orthorhombic hafnium oxide (Pca2₁), Sr replacing Hf, μ_tot(q = +2) = 2 μB, μ_tot(q = +1) = 1 μB, q = +1 in a metastable atomic configuration by r2SCAN meta-GGA (remark: the same atoms are lower as another defect; one charge would lose its carrier to a band; such values missed their lab check) => effective phonon energy ħΩ in charge state +2, along the +2/+1 configuration coordinate 25 meV, relaxation energy in charge state +1, from the equilibrium geometry of charge state +2 1.01 eV, mean number of phonons emitted (Huang–Rhys factor) on relaxing in charge state +1 from the charge +2 geometry 28, effective phonon energy ħΩ in charge state +1, along the +2/+1 configuration coordinate 29 meV, emission linewidth at 0 K for electron capture by the +2 charge state 0.43 eV
gallium nitride, Fe replacing Ga paired with a vacancy on the N sublattice, μ_tot(q = +3) = 5 μB, μ_tot(q = +2) = 4 μB, q = +2 in a metastable atomic configuration by r2SCAN meta-GGA (remark: one charge would lose its carrier to a band; such values missed their lab check) => effective phonon energy ħΩ in charge state +3, along the +3/+2 configuration coordinate 18 meV, relaxation energy in charge state +2, from the equilibrium geometry of charge state +3 1.04 eV, mean number of phonons emitted (Huang–Rhys factor) on relaxing in charge state +2 from the charge +3 geometry 49, effective phonon energy ħΩ in charge state +2, along the +3/+2 configuration coordinate 19 meV, emission linewidth at 0 K for electron capture by the +3 charge state 0.38 eV
anatase TiO2 (I41/amd), vacancy of Ti, net spin 1 μB at charge -1 and 0 μB at charge -2, in a metastable form at charge -1 by r2SCAN meta-GGA (remark: one charge is never the lowest (negative U); such values missed their lab check) => effective phonon energy ħΩ in charge state -1, along the -1/-2 configuration coordinate 27 meV, relaxation energy in charge state -2, from the equilibrium geometry of charge state -1 1.68 eV, mean number of phonons emitted (Huang–Rhys factor) on relaxing in charge state -2 from the charge -1 geometry 33, effective phonon energy ħΩ in charge state -2, along the -1/-2 configuration coordinate 47 meV
gallium arsenide, S replacing As paired with a vacancy on the As sublattice, spin state with total moment 1 μB for defect charge +1 and 0 μB for defect charge 0 by HSE06 hybrid DFT (remark: one charge is never the lowest (negative U); one vibration describes it poorly; such values missed their lab check) => effective phonon energy ħΩ in charge state +1, along the +1/0 configuration coordinate 8 meV, mean number of phonons emitted (Huang–Rhys factor) on relaxing in charge state 0 from the charge +1 geometry 33, effective phonon energy ħΩ in charge state 0, along the +1/0 configuration coordinate 11 meV, emission linewidth at 0 K for electron capture by the +1 charge state 0.06 eV
β-Si3N4 (P63/m), B on Si's site next to C on N's site, on the N site with 3 Si neighbours at a mean 1.73 Å, net spin 1 μB at charge +1 and 0 μB at charge 0 by r2SCAN meta-GGA (remark: such values missed their lab check) => effective phonon energy ħΩ in charge state +1, along the +1/0 configuration coordinate 51 meV, relaxation energy in charge state 0, from the equilibrium geometry of charge state +1 1.58 eV, mean number of phonons emitted (Huang–Rhys factor) on relaxing in charge state 0 from the charge +1 geometry 21, effective phonon energy ħΩ in charge state 0, along the +1/0 configuration coordinate 71 meV, emission linewidth at 0 K for electron capture by the +1 charge state 0.49 eV
zincblende GeSi (F4̄3m), P replacing Ge paired with a vacancy on the Ge sublattice, atomically ordered alloy, net magnetization 1 μB/cell (q = 0), 0 μB/cell (q = -1) by r2SCAN meta-GGA (remark: the same atoms are lower as another defect; it has rearranged away from the named sites; a lower electronic state was found; one vibration describes it poorly; such values missed their lab check) => effective phonon energy ħΩ in charge state 0, along the 0/-1 configuration coordinate 11 meV, mean number of phonons emitted (Huang–Rhys factor) on relaxing in charge state -1 from the charge 0 geometry 12, effective phonon energy ħΩ in charge state -1, along the 0/-1 configuration coordinate 11 meV, emission linewidth at 0 K for electron capture by the 0 charge state 0.03 eV
monoclinic IGZO (P2/m), Mg replacing Zn paired with N replacing O, cation-ordered model, O sublattice site surrounded by 2 Ga + 2 Zn at 1.99 Å on average, spin moment 1 μB at charge +2 and 0 μB at charge +1, higher-energy local minimum at charge +1 by r2SCAN meta-GGA (remark: one charge is never the lowest (negative U); the pair isn't bound at some charges; such values missed their lab check) => effective phonon energy ħΩ in charge state +2, along the +2/+1 configuration coordinate 33 meV, relaxation energy in charge state +1, from the equilibrium geometry of charge state +2 1.18 eV, mean number of phonons emitted (Huang–Rhys factor) on relaxing in charge state +1 from the charge +2 geometry 35, effective phonon energy ħΩ in charge state +1, along the +2/+1 configuration coordinate 30 meV
zincblende boron nitride, Mg replacing B, spin state with total moment 2 μB for defect charge +1 and 1 μB for defect charge 0 by HSE06 hybrid DFT (remark: such values missed their lab check) => effective phonon energy ħΩ in charge state +1, along the +1/0 configuration coordinate 79 meV, relaxation energy in charge state 0, from the equilibrium geometry of charge state +1 0.35 eV, mean number of phonons emitted (Huang–Rhys factor) on relaxing in charge state 0 from the charge +1 geometry 2.8, effective phonon energy ħΩ in charge state 0, along the +1/0 configuration coordinate 107 meV
monoclinic zirconia, Pt replacing Zr, spin state with total moment 2 μB for defect charge +2 and 1 μB for defect charge +1 by r2SCAN meta-GGA (remark: the same atoms are lower as another defect; one charge would lose its carrier to a band; such values missed their lab check) => effective phonon energy ħΩ in charge state +2, along the +2/+1 configuration coordinate 31 meV, relaxation energy in charge state +1, from the equilibrium geometry of charge state +2 0.53 eV, mean number of phonons emitted (Huang–Rhys factor) on relaxing in charge state +1 from the charge +2 geometry 10, effective phonon energy ħΩ in charge state +1, along the +2/+1 configuration coordinate 38 meV, emission linewidth at 0 K for electron capture by the +2 charge state 0.44 eV
α-alumina, Pt replacing Al, spin state with total moment 1 μB for defect charge +2 and 0 μB for defect charge +1 by HSE06 hybrid DFT (remark: such values missed their lab check) => effective phonon energy ħΩ in charge state +2, along the +2/+1 configuration coordinate 59 meV, relaxation energy in charge state +1, from the equilibrium geometry of charge state +2 1.02 eV, mean number of phonons emitted (Huang–Rhys factor) on relaxing in charge state +1 from the charge +2 geometry 13, effective phonon energy ħΩ in charge state +1, along the +2/+1 configuration coordinate 68 meV, emission linewidth at 0 K for electron capture by the +2 charge state 0.70 eV
tetragonal SrTiO3 (I4/mcm), Cd on Ti's site, net spin 1 μB at charge +1 and 0 μB at charge 0, in a metastable form at charge 0 by r2SCAN meta-GGA (remark: one charge would lose its carrier to a band; depends on the cell's size; may include a distortion of the host itself; such values missed their lab check) => effective phonon energy ħΩ in charge state +1, along the +1/0 configuration coordinate 21 meV, relaxation energy in charge state 0, from the equilibrium geometry of charge state +1 1.01 eV, mean number of phonons emitted (Huang–Rhys factor) on relaxing in charge state 0 from the charge +1 geometry 30, effective phonon energy ħΩ in charge state 0, along the +1/0 configuration coordinate 26 meV, emission linewidth at 0 K for electron capture by the +1 charge state 0.53 eV